Calculated properties

| compound | space group | case | theory | result |
|---|---|---|---|---|
| TiNbRh6Tl4 | #65 | - | vdW-DF3-opt2 | theoretical E_gap 0.00 eV |
| BaSrNi2Zn2Ge4 | #21 | at 8 GPa | r2SCAN+SOC | D(E) averaged from about 0.2 eV below to about 0.2 eV above EF 0.447 states/eV per atom |
| B4As3N | #215 | - | PBEsol | Hill shear modulus 148.1 GPa; Hill-averaged Young's modulus 344.1 GPa; stiffness matrix element C11 329.4 GPa; stiffness matrix element C12 89.46 GPa; stiffness matrix element C44 170.5 GPa; Poisson's ratio (Voigt–Reuss–Hill average) 0.162 |
| Y6UO12 | R-3 | - | HISS | theoretical E_gap 4.67 eV |